Calculated properties

compound; method; remark; activation barrier from the separately adsorbed reactants [eV]
the reaction Ru(MeCp)* + O* → Ru* + cyclo[C(CH3)(O)CHCHCHCH]* on Ru(0001); optB88-vdW//rev-vdW-DF2; "the same calculation in rev-vdW-DF2 missed its lab check; only an estimate, as no saddle converged"; 1.76
reaction Mo(N(CH3)2)* + H* → Mo* + HN(CH3)2* on Mo(110); r²SCAN+rVV10//rev-vdW-DF2; "the same calculation in rev-vdW-DF2 missed its lab check; the saddle is only one stage's, and another may be higher; DFT didn't follow the whole path"; 1.32